formula	theory	result
P-3m1 Sc2C(01-11) on R-3m CuInO2(01-12)	r2SCAN+rVV10	shortest distance across 2.04 Å; interface dipole -0.664 eV
trigonal Pr2O2S(0001)/tetragonal CuGaSe2(101) stack	r2SCAN+rVV10	work of separation 0.473 J/m²; shortest distance across 1.94 Å; interface dipole -1.03 eV
tetragonal GeO2(100) on top of hexagonal BaAgP(10-10)	r2SCAN+rVV10 with HSE06 band edges	valence offset (film less substrate) -3.69 eV; conduction offset (film less substrate) -0.677 eV
tetragonal Y2Ge2O7(001)/SiO2(001) [P41212] stack	r2SCAN+rVV10	shortest distance across 1.58 Å